First-principles data

When a Ga atom (bonded to 5 O at 1.85 to 2.15 Å) (the lower in coupling of 2 such) in non-crystalline Ga$_2$O$_3$ (defect-free, quenched sample 2) is calculated with r2SCAN (remark: such values missed their lab check; a learned potential made the glass), the nuclear quadrupole coupling constant C_Q of ⁷¹Ga is -21.2 MHz and the asymmetry parameter of the nuclear quadrupole interaction is 0.79.
We ran LAK on r2SCAN geometries on a Ga atom (bonded to 4 O; 3.64 Å from the defect) at an O vacancy (charge +2; the missing O was bonded to 2 Ga and 1 Zn; nearest metals Zn at 1.7 Å, Ga at 2.6 Å, Ga at 2.8 Å, Ga at 3.6 Å and Ga at 3.7 Å) in InGaZnO$_4$ (amorphous, low density, 5.24 g/cm³) (remark: such values missed their lab check; a learned potential made the glass; includes a lasting rearrangement of the glass) and found that its nuclear quadrupole coupling constant C_Q of ⁷¹Ga is -18.2 MHz.
When a Ga atom (bonded to 4 O; 2.50 Å from the defect) at interstitial H (charge -1; as a hydroxyl; nearest metals Ga at 2.4 Å, Ga at 2.5 Å, Ga at 2.5 Å, Ga at 2.7 Å and In at 3.3 Å) in amorphous In-Ga-Zn-O (In:Ga:Zn = 1:3:2) is calculated with HSE06 on r2SCAN geometries (remark: such values missed their lab check; a learned potential made the glass; it may ionize in a larger cell; metals trap two of the electrons, and in HSE06 such forms are almost never as stable as charge +1), the nuclear quadrupole coupling constant C_Q of ⁷¹Ga is 15.8 MHz.
We ran LAK on r2SCAN geometries on a Ga atom (bonded to 5 O; 3.90 Å from the defect) at an O vacancy holding one H (charge +1; as H on metal; the missing O was bonded to 2 Ga and 2 Zn; nearest metals Ga at 1.9 Å, Zn at 2.0 Å, Zn at 2.3 Å, Ga at 2.4 Å and Ga at 3.2 Å) in amorphous GaZnO_x (Ga/Zn = 5/1) (remark: such values missed their lab check; a learned potential made the glass; the sign means little, as η is near 1) and found that its nuclear quadrupole coupling constant C_Q of ⁷¹Ga is 27.8 MHz.
We ran LAK on r2SCAN geometries on a Ga atom (bonded to 5 O at 1.84 to 2.07 Å) in amorphous In-Ga-Zn-O (In:Ga:Zn = 2:1:3) (defect-free, quenched sample 1) (remark: such values missed their lab check; a learned potential made the glass) and found that its nuclear quadrupole coupling constant C_Q of ⁷¹Ga is -14.0 MHz.
We ran HSE06 on r2SCAN geometries on a Ga atom (neighbours O at 1.86, 1.87, 1.89, 2.07 and 2.21 Å; nearest metal Ga at 2.72 Å; 3.47 Å from the defect) at interstitial H (charge +1; as a hydroxyl; nearest metals Ga at 2.3 Å, Ga at 2.6 Å, Ga at 2.6 Å, Ga at 2.7 Å and Ga at 2.9 Å) in amorphous InGaO_x (In/Ga = 1/5) (remark: such values missed their lab check; a learned potential made the glass) and found that its nuclear quadrupole coupling constant C_Q of ⁷¹Ga is 25.6 MHz and its asymmetry parameter of the nuclear quadrupole interaction is 0.75.